{"compound": "Cd3ZnTe4 (cadmium zinc telluride)", "space_group": "I-42m", "system": "Hg_Cd defect (site 1 of 2), substitution level 1/12", "method": "RS-DDH", "calculated widest gap near the Fermi level [eV]": 1.308, "calculated gap between filled and empty levels [eV]": 1.308}
{"compound": "In2Ga6P7As", "space_group": "Cm", "system": "Ga_P (q = 0) defect (site 2 of 5), 32-atom host supercell", "method": "GGA-PBEsol", "calculated widest gap near the Fermi level [eV]": 0.202, "calculated gap between filled and empty levels [eV]": 0.000}
{"compound": "NaYO2 (sodium yttrium oxide)", "space_group": "C2/c", "method": "DD-RSH-CAM", "calculated widest gap near the Fermi level [eV]": 7.707, "calculated gap between filled and empty levels [eV]": 7.707}
{"compound": "Pb8STe7", "space_group": "P-1", "method": "HSE", "calculated widest gap near the Fermi level [eV]": 1.060, "calculated gap between filled and empty levels [eV]": 1.060}